First-principles data

HSE06 + spin-orbit coupling run on MgCu2SiSe4 (space group I-42m), p-type carriers finished: Seebeck coefficient at 300 K and a carrier concentration of 1e+18 cm⁻³ = 509 μV/K, Seebeck coefficient at 300 K and a carrier concentration of 1e+19 cm⁻³ = 319 μV/K, Seebeck coefficient at 300 K and a carrier concentration of 1e+20 cm⁻³ = 159 μV/K, Seebeck coefficient at 300 K and a carrier concentration of 1e+21 cm⁻³ = 66 μV/K
r²SCAN + spin-orbit coupling run on KLaFeC6N6 (space group P-31c), p-type carriers (remark: The holes are so heavy that they may hop rather than move in bands, which the calculation assumes) finished: Seebeck coefficient at 300 K and a carrier concentration of 1e+21 cm⁻³ = 120 μV/K
r²SCAN + spin-orbit coupling run on Ga2CaS4 (space group Cccm), conduction-band electrons finished: Seebeck coefficient at 300 K and a carrier concentration of 1e+21 cm⁻³ = -37 μV/K
HSE06 + spin-orbit coupling run on BaSi4O9 (space group P-6c2), conduction-band electrons finished: Seebeck coefficient at 300 K and a carrier concentration of 1e+21 cm⁻³ = -26 μV/K
r²SCAN + spin-orbit coupling run on CdC6O4Cl2·3H2O (space group C2/c), conduction-band electrons (remark: The undoped crystal's own electrons and holes change the coefficient by 10 μV/K or more up to 10¹⁸ per cm³ at 900 K, and the second set's often at heavier doping and lower temperature too. Those values hang on the gap, and on giving electrons and holes the same relaxation time. r2SCAN usually makes a gap too narrow. HSE06 gives these bands a gap of 2.11 eV; The electrons are so heavy that they may hop rather than move in bands, which the calculation assumes) finished: Seebeck coefficient at 300 K and a carrier concentration of 1e+21 cm⁻³ = -97 μV/K
HSE06 + spin-orbit coupling run on La3Ge3Cl2 (space group C2/m), holes finished: Seebeck coefficient at 300 K and a carrier concentration of 1e+18 cm⁻³ = -7 μV/K, Seebeck coefficient at 300 K and a carrier concentration of 1e+19 cm⁻³ = -7 μV/K
HSE06 + spin-orbit coupling run on CuCoZrS4 (space group Imma), holes finished: Seebeck coefficient at 300 K and a carrier concentration of 1e+18 cm⁻³ = 519 μV/K, Seebeck coefficient at 300 K and a carrier concentration of 1e+19 cm⁻³ = 327 μV/K, Seebeck coefficient at 300 K and a carrier concentration of 1e+20 cm⁻³ = 166 μV/K, Seebeck coefficient at 300 K and a carrier concentration of 1e+21 cm⁻³ = 49 μV/K
HSE06 + spin-orbit coupling run on BaSrBi2O6 (space group P21), electrons finished: Seebeck coefficient at 300 K and a carrier concentration of 1e+21 cm⁻³ = -30 μV/K